Calculated properties

[r2SCAN+rVV10] Ge(100)-(2×1) with H-Ge-Ge-H surface dimers (one H per dimer atom), reaction Ge-H* + MoO2Cl2 → Ge-MoO2Cl* + HCl, 1.28 nm² surface unit cell: newly formed Mo-Ge bond length in the product = 2.57 Å